Computed values

crystal & theory & remark & high-frequency dielectric constant ε$_{∞}$ & static dielectric constant κ \\
\hline
amorphous Hf50Mg50 oxide & r2SCAN+rVV10 & a learned potential made the glass & 3.73 & 16.5 \\
glassy SiAlON (25.3 at.% Si, 15.5 at.% Al, 29.6 at.% O and 29.6 at.% N) & r2SCAN+rVV10 & a learned potential made the glass & 3.33 & 8.19 \\
glassy Se-As (28 at.% As, balance Se) & r2SCAN+rVV10 & a learned potential made the glass & 7.95 & 11.1 \\
glassy Se-Ge (16 at.% Ge, balance Se) & r2SCAN+rVV10 & a learned potential made the glass & 6.82 & 8.67 \\